First-principles data

| Crystal | Symmetry | System | Functional | Surface energy [J/m²] |
|---|---|---|---|---|
| (410)-oriented calcium ferrite-type SrIn2O4 surface | - | - | DFT-r2SCAN | 1.26 |
| Nb2OsB2 | P4/mnc | (110) surface | DFT-r2SCAN | 3.14 |
| (0001)-oriented Gd2Zn17 surface | R-3m | - | DFT-r2SCAN | 1.19 |
| (101)-oriented Zn3Se2S surface | Cc | - | DFT-r2SCAN | 0.46 |
| (001)-oriented NiOsSb4 surface | C2/m | spin polarization neglected | r²SCAN+rVV10 | 1.33 |
| (010)-oriented Na3La2(BO3)3 surface | Amm2 | - | DFT-r2SCAN | 0.89 |
| (001)-oriented KClO4 surface | Pnma | - | DFT-r2SCAN | 0.15 |
| (103)-oriented Ca2Pd3AuSi4 surface | P-4m2 | - | DFT-r2SCAN | 1.08 |
| Bi4SnTe7 | P-3m1 | (10-11) surface | r²SCAN+rVV10 | 0.48 |
| (10-14)-oriented ScZrMnNi3 surface | R3m | - | DFT-r2SCAN | 2.01 |
| (001)-oriented ThMn4Al8 surface | I4/mmm | - | DFT-r2SCAN | 1.66 |
| (101)-oriented Y3PtGe2 surface | Pnma | - | DFT-r2SCAN | 1.07 |